First-principles data

PBEsol run on HgAu2SiSe4 in I-42m finished: formation energy from the elements = -0.11 eV atom⁻¹